First-principles data

With rev-vdW-DF2//r2SCAN+rVV10, we obtain for the reaction MoCl5 → MoCl4* + Cl* on fluorine-functionalized amorphous HfO2 at a coverage of 6.7 F/nm² (1.19 nm² of surface per supercell) (remark: r2SCAN+rVV10 missed its lab check on barriers; a lower path may exist; one patch of a glass that a learned potential made; the slab has a lower form) a surface reaction barrier starting from the adsorbed state of 0.13 eV and a transition-state energy relative to the separated reactants of -1.22 eV.